Computed values

With DFT (PBEsol), we obtain for Zr3NbC2N2 (space group P-6m2) a lowest optical phonon at the zone centre (negative if imaginary) of 121.0 cm⁻¹.
Calculations on W2CoNi (space group C2/m) with DFT (PBEsol) yield a lowest optical phonon at the zone centre (negative if imaginary) of 105.7 cm⁻¹.